zinc-blende InP (F-43m, #216), Ru_In defect, total magnetization (μB): 1 for q = 0, 2 for q = -1 | DD-r²SCAN + one-dimensional multiphonon theory with HSE06 coupling (remark: other routes probably dominate; such values missed their lab check badly, and real capture can be far faster) | direct multiphonon capture cross-section at 300 K (electron capture at charge 0): 1.3e-19 cm²
zinc-blende GaAs (F-43m, #216), Si_As-V_Ga complex, total magnetization (μB): 1 for q = -1, 0 for q = -2 | r²SCAN + one-dimensional multiphonon theory with HSE06 coupling (remark: one charge is never the lowest (negative U); depends on the cell's size; from an extrapolated curve; other routes probably dominate; such values missed their lab check badly, and real capture can be far faster) | direct multiphonon capture cross-section at 300 K (hole capture at charge -2): 1.3e-16 cm²
4H-SiC (P63mc, #186), S_C-C_i complex, cubic-like C lattice site (k), N↑ − N↓ = 1 at charge +3 and 0 at charge +2 (moments in μB), local-minimum but not lowest-energy structure at charge +2 | DD-r²SCAN + one-dimensional multiphonon theory with HSE06 coupling (remark: the pair isn't bound at some charges; the repulsion is overstated; such values missed their lab check badly, and real capture can be far faster) | direct multiphonon capture cross-section at 300 K (hole capture at charge +2): 6e-20 cm²
wurtzite GaN (P63mc), Li on Ga's site next to S on N's site, net spin 1 μB at charge 0 and 0 μB at charge -1 | HSE06 + one-dimensional multiphonon theory (remark: from an extrapolated curve; near or past the s-wave limit, so it only shows fast capture; such values missed their lab check badly, and real capture can be far faster) | direct multiphonon capture cross-section at 300 K (hole capture at charge -1): 5e-13 cm² | direct multiphonon capture cross-section at 150 K (hole capture at charge -1): 9.2e-13 cm² | direct multiphonon capture cross-section at 450 K (hole capture at charge -1): 3.5e-13 cm² | direct multiphonon capture coefficient at 300 K (hole capture at charge -1): 5e-06 cm³/s | activation energy of the capture cross-section near 300 K (hole capture at charge -1): -0.02 eV
ZnGaInO4 (P2/m, #10), Hf_In-V_Ga complex, ordered-cation cell, In site, coordination number 6 (O), d_avg = 2.19 Å, M = 2 μB (q = 0), M = 1 μB (q = -1) | r²SCAN + one-dimensional multiphonon theory with HSE06 coupling (remark: one charge is never the lowest (negative U); from an extrapolated curve; such values missed their lab check badly, and real capture can be far faster) | direct multiphonon capture cross-section at 300 K (electron capture at charge 0): 5.6e-21 cm²
hexagonal La2O3 (P-3m1, #164), C_La defect, M_tot = 1 μ_B at q = -2, M_tot = 2 μ_B at q = -3, metastable state at q = -3 | HSE06 + one-dimensional multiphonon theory (remark: it has rearranged away from the named sites; one charge is never the lowest (negative U); the same atoms are lower as another defect; such values missed their lab check badly, and real capture can be far faster) | direct multiphonon capture cross-section at 300 K (electron capture at charge -2): 2.7e-18 cm² | direct multiphonon capture cross-section at 150 K (electron capture at charge -2): 7.9e-20 cm² | direct multiphonon capture cross-section at 450 K (electron capture at charge -2): 1.4e-17 cm² | direct multiphonon capture coefficient at 300 K (electron capture at charge -2): 3.1e-11 cm³/s | activation energy of the capture cross-section near 300 K (electron capture at charge -2): 0.12 eV
zircon-type HfSiO4, Si_Hf defect, total magnetization (μB): 1 for q = +1, 0 for q = 0 | HISS + one-dimensional multiphonon theory with HSE06 coupling (remark: the same atoms are lower as another defect; such values missed their lab check badly, and real capture can be far faster) | direct multiphonon capture cross-section at 300 K (hole capture at charge 0): 3.6e-15 cm²
c-Si, Au_Si-N_Si complex, total magnetization (μB): 2 for q = 0, 1 for q = -1 | HISS + one-dimensional multiphonon theory with HSE06 coupling (remark: the spin is unsure; from an extrapolated curve; such values missed their lab check badly, and real capture can be far faster) | direct multiphonon capture cross-section at 300 K (electron capture at charge 0): 1.8e-19 cm²
wurtzite AlN (P63mc, #186), K_Al defect, total magnetization (μB): 1 for q = -1, 0 for q = -2 | DD-r²SCAN + one-dimensional multiphonon theory with HSE06 coupling (remark: from an extrapolated curve; other routes probably dominate; such values missed their lab check badly, and real capture can be far faster) | direct multiphonon capture cross-section at 300 K (hole capture at charge -2): 2.6e-21 cm²
beta-Ga2O3, Li_Ga-V_O complex, CN(Ga site) = 6 O at 2.00 Å on average, CN(O site) = 3 Ga at 1.87 Å on average, total moment 1 μ_B in the -1 charge state and 0 μ_B in the -2 charge state, using the metastable structure of the -1 charge state | r²SCAN + one-dimensional multiphonon theory with HSE06 coupling (remark: one charge is never the lowest (negative U); such values missed their lab check badly, and real capture can be far faster) | direct multiphonon capture cross-section at 300 K (electron capture at charge -1): 3.6e-15 cm²
c-In2O3, Ga_In-V_In complex, 6-fold O-coordinated In site (mean distance 2.18 Å) and 6-fold O-coordinated In site (mean distance 2.19 Å), total magnetic moment 1 μB for q = -2 and 0 μB for q = -3, metastable configuration for q = -2 | HSE06 + one-dimensional multiphonon theory (remark: one charge is never the lowest (negative U); the carrier changes its orbital on the way; the host also self-traps holes; from an extrapolated curve; near or past the s-wave limit, so it only shows fast capture; such values missed their lab check badly, and real capture can be far faster) | direct multiphonon capture cross-section at 300 K (hole capture at charge -3): 1.1e-14 cm² | direct multiphonon capture cross-section at 150 K (hole capture at charge -3): 7.5e-15 cm² | direct multiphonon capture cross-section at 450 K (hole capture at charge -3): 1.8e-14 cm² | direct multiphonon capture coefficient at 300 K (hole capture at charge -3): 5.8e-08 cm³/s | activation energy of the capture cross-section near 300 K (hole capture at charge -3): 0.03 eV
ordered Hf0.5Zr0.5O2 (Pc, #7), O_i defect, total magnetization (μB): 0 for q = 0, 1 for q = -1 | DD-r²SCAN + one-dimensional multiphonon theory with HSE06 coupling (remark: a lower electronic state was found; one charge is never the lowest (negative U); from an extrapolated curve; such values missed their lab check badly, and real capture can be far faster) | direct multiphonon capture cross-section at 300 K (electron capture at charge 0): 7.2e-17 cm²
tetragonal GeO2, Ni_Ge defect, total magnetization (μB): 0 for q = 0, 1 for q = -1 | HSE06 + one-dimensional multiphonon theory (remark: from an extrapolated curve; such values missed their lab check badly, and real capture can be far faster) | direct multiphonon capture cross-section at 300 K (electron capture at charge 0): 7.3e-21 cm² | direct multiphonon capture cross-section at 150 K (electron capture at charge 0): 4.4e-21 cm² | direct multiphonon capture cross-section at 450 K (electron capture at charge 0): 2.2e-20 cm² | direct multiphonon capture coefficient at 300 K (electron capture at charge 0): 1.6e-13 cm³/s | activation energy of the capture cross-section near 300 K (electron capture at charge 0): 0.05 eV
quartz (SiO2) (P3221, #154), Zr_Si-Li_i complex, total magnetization (μB): 1 for q = 0, 0 for q = -1 | HISS + one-dimensional multiphonon theory with HSE06 coupling (remark: a lower electronic state was found; one vibration describes it poorly; such values missed their lab check badly, and real capture can be far faster) | direct multiphonon capture cross-section at 300 K (electron capture at charge 0): 1.4e-23 cm²
rutile (TiO2), Cu_Ti defect, total magnetization (μB): 2 for q = -1, 1 for q = -2 | HSE06 + one-dimensional multiphonon theory (remark: depends on the cell's size; the host also self-traps holes; other routes probably dominate; such values missed their lab check badly, and real capture can be far faster) | direct multiphonon capture cross-section at 300 K (hole capture at charge -2): 3.2e-17 cm² | direct multiphonon capture cross-section at 150 K (hole capture at charge -2): 5.9e-17 cm² | direct multiphonon capture cross-section at 450 K (hole capture at charge -2): 2.2e-17 cm² | direct multiphonon capture coefficient at 300 K (hole capture at charge -2): 2.3e-10 cm³/s | activation energy of the capture cross-section near 300 K (hole capture at charge -2): -0.02 eV
zinc-blende GaP (F-43m, #216), Nb_Ga defect, total magnetization (μB): 1 for q = +1, 2 for q = 0 | r²SCAN + one-dimensional multiphonon theory with HSE06 coupling (remark: other routes probably dominate; such values missed their lab check badly, and real capture can be far faster) | direct multiphonon capture cross-section at 300 K (hole capture at charge 0): 6.7e-19 cm²
zinc-blende ZnS (F-43m, #216), P_S defect, total magnetization (μB): 0 for q = +1, 1 for q = 0 | HSE06 + one-dimensional multiphonon theory (remark: one vibration describes it poorly; from an extrapolated curve; such values missed their lab check badly, and real capture can be far faster) | direct multiphonon capture cross-section at 300 K (hole capture at charge 0): 1.4e-16 cm² | direct multiphonon capture cross-section at 150 K (hole capture at charge 0): 3.5e-19 cm² | direct multiphonon capture cross-section at 450 K (hole capture at charge 0): 9.4e-16 cm² | direct multiphonon capture coefficient at 300 K (hole capture at charge 0): 1.7e-09 cm³/s | activation energy of the capture cross-section near 300 K (hole capture at charge 0): 0.15 eV
baddeleyite-type HfO2, V_O-H_i complex, O site, CN = 3 (Hf), d_avg = 2.08 Å, M = 1 μB (q = +2), 0 μB (q = +1), metastable at q = +1 | DD-r²SCAN + one-dimensional multiphonon theory with HSE06 coupling (remark: one charge is never the lowest (negative U); the pair isn't bound at some charges; other routes probably dominate; such values missed their lab check badly, and real capture can be far faster) | direct multiphonon capture cross-section at 300 K (electron capture at charge +2): 5.6e-18 cm²
tetragonal TiSrO3, W_Ti defect, total magnetization (μB): 0 for q = +2, 1 for q = +1 | HISS + one-dimensional multiphonon theory with HSE06 coupling (remark: depends on the cell's size; may include a distortion of the host itself; other routes probably dominate; such values missed their lab check badly, and real capture can be far faster) | direct multiphonon capture cross-section at 300 K (electron capture at charge +2): 4.1e-15 cm²
zinc-blende AlAs (F-43m), Al on As's site, net spin 0 μB at charge +4 and 1 μB at charge +3 | DD-r²SCAN + one-dimensional multiphonon theory with HSE06 coupling (remark: one charge is never the lowest (negative U); the repulsion is overstated; such values missed their lab check badly, and real capture can be far faster) | direct multiphonon capture cross-section at 300 K (hole capture at charge +3): 1e-19 cm²
2H-WSe2, Re_W defect, total magnetization (μB): 1 for q = 0, 0 for q = -1 | HSE06 + one-dimensional multiphonon theory (remark: such values missed their lab check badly, and real capture can be far faster) | direct multiphonon capture cross-section at 300 K (electron capture at charge 0): 3.2e-15 cm² | direct multiphonon capture cross-section at 150 K (electron capture at charge 0): 2.2e-15 cm² | direct multiphonon capture cross-section at 450 K (electron capture at charge 0): 3.1e-15 cm² | direct multiphonon capture coefficient at 300 K (electron capture at charge 0): 5.6e-08 cm³/s | activation energy of the capture cross-section near 300 K (electron capture at charge 0): 0.00 eV
C-type Y2O3, yttrium-site vanadium, at the Y site with 6 O neighbors (average distance 2.28 Å), spin moment 1 μB in the +1 charge state and 2 μB in the 0 charge state | HISS + one-dimensional multiphonon theory with HSE06 coupling (remark: a real capture probably passes through an excited state; the carrier changes its orbital on the way; the host also self-traps holes; from an extrapolated curve; such values missed their lab check badly, and real capture can be far faster) | direct multiphonon capture cross-section at 300 K (hole capture at charge 0): 2.4e-18 cm²
MgO (Fm-3m, #225), Pb_Mg defect, total magnetization (μB): 1 for q = +1, 0 for q = 0 | r²SCAN + one-dimensional multiphonon theory with HSE06 coupling (remark: other routes probably dominate; such values missed their lab check badly, and real capture can be far faster) | direct multiphonon capture cross-section at 300 K (electron capture at charge +1): 2.2e-19 cm² | direct multiphonon capture cross-section at 300 K (hole capture at charge 0): 2.7e-21 cm²
beta-Si3N4, P_Si-P_Si complex, total magnetization (μB): 0 for q = +2, 1 for q = +1 | r²SCAN + one-dimensional multiphonon theory with HSE06 coupling (remark: one charge is never the lowest (negative U); the pair isn't bound at some charges; such values missed their lab check badly, and real capture can be far faster) | direct multiphonon capture cross-section at 300 K (hole capture at charge +1): 8.3e-20 cm²